DFT results

At the BEEF-vdW on rev-vdW-DF2 geometries level, an ordered monolayer of the amine C12H27N (R-NH2 → RNH2*, R = dodecyl) on pristine Ta(110) (remark: not checked against measurements; a small difference, which magnifies errors) shows a reaction energy per additional molecule as coverage goes from 3.72 to 4.35 nm⁻² (negative if favourable) of -2.0 eV and a reaction energy per additional molecule as coverage goes from 4.35 to 5.21 nm⁻² (negative if favourable) of -0.4 eV.
According to BEEF-vdW on rev-vdW-DF2 geometries, an ordered monolayer of the alcohol C4H10O (R-OH → RO* + H*, R = butyl, H* on a surface anion) on uncoated beta-Ga$_{2}$O$_{3}$(010) (remark: not checked against measurements; the uncoated surface has a lower, rebuilt form; a small difference, which magnifies errors; at one density or more, includes a rearrangement of the surface) has a reaction energy per additional molecule as coverage goes from 1.46 to 2.91 nm⁻² (negative if favourable) of -1.1 eV and a reaction energy per additional molecule as coverage goes from 2.91 to 4.37 nm⁻² (negative if favourable) of -1.2 eV.
At the optB88-vdW on rev-vdW-DF2 geometries level, an ordered monolayer of the thiol C10H5F17S (R-SH → RS* + H*, R = 1H,1H,2H,2H-perfluorodecyl, H* on a surface anion) on bare rutile TiO$_{2}$(110) (remark: not checked against measurements; sensitive to the slab's thickness; a small difference, which magnifies errors; at one density or more, protons moved, so the layer isn't quite the equation's product) shows a reaction energy per additional molecule as coverage goes from 2.61 to 3.49 nm⁻² (negative if favourable) of -2.2 eV.
According to rev-vdW-DF2, an ordered monolayer of the amine C18H39N (R-NH2 → RNH2*, R = octadecyl) on unfunctionalized RuAl(110) (remark: not checked against measurements; r2SCAN+rVV10's magnetism here may be an artefact; a small difference, which magnifies errors) has a reaction energy per additional molecule as coverage goes from 3.19 to 3.99 nm⁻² (negative if favourable) of -2.0 eV and a reaction energy per additional molecule as coverage goes from 3.99 to 5.32 nm⁻² (negative if favourable) of -2.0 eV.
According to rev-vdW-DF2, an ordered monolayer of the sulfonic acid C18H38O3S (R-SO3H → RSO3* + H*, R = octadecyl, H* on a surface anion) on bare m-ZrO$_{2}$(001) surface (remark: not checked against measurements; the surface may rebuild to a lower form; a small difference, which magnifies errors; at one density or more, includes a rearrangement of the surface) has a reaction energy per additional molecule as coverage goes from 2.48 to 3.73 nm⁻² (negative if favourable) of -4.3 eV.
At the BEEF-vdW on rev-vdW-DF2 geometries level, an ordered monolayer of the thiol C11H24S (R-SH → RS* + ½ H2, R = undecyl) on pristine Rh(111) (remark: not checked against measurements; a small difference, which magnifies errors) shows a reaction energy per additional molecule as coverage goes from 4.02 to 4.60 nm⁻² (negative if favourable) of -1.7 eV and a reaction energy per additional molecule as coverage goes from 4.60 to 5.36 nm⁻² (negative if favourable) of -2.5 eV.
According to optB88-vdW on rev-vdW-DF2 geometries, an ordered monolayer of C6H6O (R-OH → RO* + H*, R = phenyl, H* on a surface anion) on uncovered (0001) surface of the hexagonal phase of La$_{2}$O$_{3}$ (remark: not checked against measurements; a small difference, which magnifies errors; at one density or more, includes a rearrangement of the surface) has a reaction energy per additional molecule as coverage goes from 2.99 to 3.74 nm⁻² (negative if favourable) of -2.5 eV and a reaction energy per additional molecule as coverage goes from 3.74 to 4.99 nm⁻² (negative if favourable) of -1.5 eV.
At the BEEF-vdW on rev-vdW-DF2 geometries level, an ordered monolayer of the thiol C11H24S (R-SH → RS* + ½ H2, R = undecyl) on pristine Ni(111) (remark: not checked against measurements; a small difference, which magnifies errors) shows a reaction energy per additional molecule as coverage goes from 3.85 to 4.81 nm⁻² (negative if favourable) of -1.6 eV and a reaction energy per additional molecule as coverage goes from 4.81 to 5.50 nm⁻² (negative if favourable) of -2.0 eV.
At the r2SCAN+rVV10 on rev-vdW-DF2 geometries level, an ordered monolayer of the carboxylic acid C8H8O2 (R-COOH → RCOO* + ½ H2, R = benzyl) on bare TiN(100) (remark: not checked against measurements; a small difference, which magnifies errors) shows a reaction energy per additional molecule as coverage goes from 3.20 to 3.74 nm⁻² (negative if favourable) of -2.5 eV and a reaction energy per additional molecule as coverage goes from 3.74 to 4.48 nm⁻² (negative if favourable) of -3.1 eV.
At the BEEF-vdW on rev-vdW-DF2 geometries level, an ordered monolayer of the carboxylic acid C9H18O2 (R-COOH → RCOO* + ½ H2, R = octyl) on bare CoSi2(111), ending in a Si-Co-Si trilayer (remark: not checked against measurements; a small difference, which magnifies errors; at one density or more, includes a rearrangement of the surface) shows a reaction energy per additional molecule as coverage goes from 4.10 to 5.47 nm⁻² (negative if favourable) of 3.4 eV.
At the r2SCAN+rVV10 on rev-vdW-DF2 geometries level, an ordered monolayer of the phosphonic acid C6H7O3P (R-PO(OH)2 → RPO3H* + H*, R = phenyl, H* on a surface anion) on bare RuO2(110) (remark: not checked against measurements; r2SCAN+rVV10's magnetism here may be an artefact; a small difference, which magnifies errors; at one density or more, not every molecule is bonded to the surface; at one density or more, protons moved, so the layer isn't quite the equation's product; at one density or more, without spin, though the layer may be magnetic) shows a reaction energy per additional molecule as coverage goes from 3.40 to 5.10 nm⁻² (negative if favourable) of -1.1 eV.
According to BEEF-vdW on rev-vdW-DF2 geometries, an ordered monolayer of the sulfonic acid C4H10O3S (R-SO3H → RSO3* + H*, R = butyl, H* on a surface anion) on uncoated wurtzite-phase ZnO (10$\bar{1}$0) (remark: not checked against measurements; a small difference, which magnifies errors) has a reaction energy per additional molecule as coverage goes from 2.39 to 2.98 nm⁻² (negative if favourable) of -3.0 eV and a reaction energy per additional molecule as coverage goes from 2.98 to 3.98 nm⁻² (negative if favourable) of -1.4 eV.
At the r2SCAN+rVV10 on rev-vdW-DF2 geometries level, an ordered monolayer of the phosphonic acid C10H6F17O3P (R-PO(OH)2 → RPO3H* + ½ H2, R = 1H,1H,2H,2H-perfluorodecyl) on bare (0001) surface of θ-TaN ending in an Ta layer (remark: not checked against measurements; the uncoated surface has a lower, rebuilt form; a small difference, which magnifies errors; at one density or more, a packing that reacted further is lower, so the layer may not last) shows a reaction energy per additional molecule as coverage goes from 2.69 to 3.36 nm⁻² (negative if favourable) of -3.3 eV.
At the rev-vdW-DF2 level, an ordered monolayer of the carboxylic acid C5H10O2 (R-COOH → RCOO* + H*, R = butyl, H* on a surface anion) on unfunctionalized MgO(100) (remark: not checked against measurements; a small difference, which magnifies errors) shows a reaction energy per additional molecule as coverage goes from 3.25 to 3.79 nm⁻² (negative if favourable) of -1.3 eV and a reaction energy per additional molecule as coverage goes from 3.79 to 4.55 nm⁻² (negative if favourable) of -2.2 eV.
At the optB88-vdW on rev-vdW-DF2 geometries level, an ordered monolayer of the phosphonic acid C12H27O3P (R-PO(OH)2 → RPO3H* + ½ H2, R = dodecyl) on bare NiAl(110) (remark: not checked against measurements; a small difference, which magnifies errors) shows a reaction energy per additional molecule as coverage goes from 3.46 to 4.33 nm⁻² (negative if favourable) of -4.4 eV.
At the rev-vdW-DF2 level, an ordered monolayer of the amine C8H19N (R-NH2 → RNH2*, R = octyl) on pristine Pd(111) (remark: not checked against measurements; r2SCAN+rVV10's magnetism here may be an artefact; a small difference, which magnifies errors) shows a reaction energy per additional molecule as coverage goes from 3.81 to 4.36 nm⁻² (negative if favourable) of -0.7 eV and a reaction energy per additional molecule as coverage goes from 4.36 to 5.09 nm⁻² (negative if favourable) of -0.8 eV.